DFT results

WTiC [Cmmm] was studied in DFT (PBEsol) (remark: without LO-TO splitting), where its top optical phonon equals 816 cm-1.